DFT results

crystal  system  functional  remark  bond dissociation energy at 0 K [eV]
the gas-phase dissociation ZrCl4(CO) → ZrCl4 + CO  -  PBE0-D3(BJ)//ωB97X-D3(BJ)  not checked against measurements  0.27
the gas-phase dissociation i-C3F7 → C3F6 + F  parent molecule: heptafluoroisopropyl radical  PBE0-D3(BJ)//ωB97X-D3(BJ)  not checked against measurements  2.88
C$_{2}$H + F channel of gas-phase C$_{2}$HF dissociation  parent molecule: fluoroacetylene  CCSD(T)//ωB97X-D3(BJ)  not checked against measurements  5.53
gas-phase dissociation SiMe3Br → SiMe3 + Br  -  CCSD(T)//ωB97X-D3(BJ)  not checked against measurements  4.30
the gas-phase dissociation BH2(NHtBu) → BH(NHtBu) + H  -  PBE0-D3(BJ)//ωB97X-D3(BJ)  not checked against measurements  4.29
the gas-phase dissociation 1,3-C4F6 → CF2CFCFCF + F  parent molecule: hexafluoro-1,3-butadiene  r²SCAN-D4//ωB97X-D3(BJ)  not checked against measurements  5.36
the gas-phase dissociation MoCl4(OtBu) → MoCl3(OtBu) + Cl  -  PBE0-D3(BJ)//ωB97X-D3(BJ)  not checked against measurements  2.41
gas-phase dissociation RhCp(CO) → RhCp + CO  -  PBE0-D3(BJ)//ωB97X-D3(BJ)  not checked against measurements; a ground state's spin is unsure  2.02
gas-phase dissociation TiCp(OMe)2 → Ti(OMe)2 + Cp  -  B2GP-PLYP-D3(BJ)//ωB97X-D3(BJ)  not checked against measurements  4.09
gas-phase dissociation As(iPr)Cl2 → As(iPr)Cl + Cl  -  r²SCAN-D4//ωB97X-D3(BJ)  not checked against measurements  3.34
the gas-phase dissociation Sn(NH2)3 → Sn(NH2)2 + NH2  -  CCSD(T)//ωB97X-D3(BJ)  not checked against measurements  1.21
the gas-phase dissociation Ir(CO)(CNMe) → Ir(CO) + CNMe  CNMe: methyl isocyanide  CCSD(T)//ωB97X-D3(BJ)  not checked against measurements  2.28
SF$_{3}$ + O channel of gas-phase SOF$_{3}$ dissociation  -  PBE0-D3(BJ)//ωB97X-D3(BJ)  not checked against measurements  4.01
gas-phase dissociation RhCp(C2H4) → Rh(C2H4) + Cp  -  ωB97M-V//ωB97X-D3(BJ)  not checked against measurements  3.12
loss of OH from IrCl₂(OH) to give IrCl₂ in the gas phase  -  r²SCAN-D4//ωB97X-D3(BJ)  not checked against measurements; a ground state's spin is unsure  2.69
reaction InH$_{3}$(C$_{2}$H$_{4}$)(g) → InH$_{3}$(g) + C$_{2}$H$_{4}$(g)  -  B2GP-PLYP-D3(BJ)//ωB97X-D3(BJ)  not checked against measurements  0.35
gas-phase dissociation SiCpCl → SiCl + Cp  -  CCSD(T)//ωB97X-D3(BJ)  not checked against measurements  3.16
reaction AsH(OH)(g) → AsH(g) + OH(g)  -  ωB97M-V//ωB97X-D3(BJ)  not checked against measurements  3.27
the gas-phase dissociation Al(vinyl)Cl → AlCl + C2H3  -  CCSD(T)//ωB97X-D3(BJ)  not checked against measurements  1.77
gas-phase dissociation GeCl2(py) → GeCl(py) + Cl  py: pyridine  ωB97M-V//ωB97X-D3(BJ)  not checked against measurements  4.11
HfOBr + Br channel of gas-phase HfOBr$_{2}$ dissociation  -  B2GP-PLYP-D3(BJ)//ωB97X-D3(BJ)  not checked against measurements  4.34
SnH(CO) + H channel of gas-phase SnH$_{2}$(CO) dissociation  -  B2GP-PLYP-D3(BJ)//ωB97X-D3(BJ)  not checked against measurements  2.46
reaction C$_{3}$H$_{6}$(g) → C$_{2}$H$_{3}$(g) + CH$_{3}$(g)  parent molecule: propene  r²SCAN-D4//ωB97X-D3(BJ)  not checked against measurements  3.95
gas-phase atomization of CS to C + S  -  PBE0-D3(BJ)//ωB97X-D3(BJ)  not checked against measurements  7.21